Calculated properties

With r2SCAN, we obtain for the hop of a single Ti impurity into an adjacent Ru vacancy in hexagonal Ru (space group P6_3/mmc) (hop length 2.64 Å, hop vector (0.33, 0.67, 0.5) in units of the lattice vectors a, b, c) (remark: not checked against measurements) a forward hop barrier of 0.70 eV. With r2SCAN, we obtain for the hop of a single In impurity into an adjacent Mo vacancy in cubic Mo (space group Im-3m) (hop length 2.73 Å, hop vector (0.5, 0.5, 0.5) in units of the lattice vectors a, b, c) (remark: not checked against measurements) a forward hop barrier of 0.55 eV.